Computed values

Within PET-OMAD-S (machine-learned potential), In6GaSnP6 in P1 (closely spaced dopants) is found to have an energy of the pair relative to the two isolated defects of -0.491 eV. Mo3ScCo8 in P1 (close pair) was studied in r2SCAN (remark: doubtful: the cells may be in different spin or electronic states, so their differences needn't come from the stated change), where its energy of the pair relative to the two isolated defects equals -1.954 eV.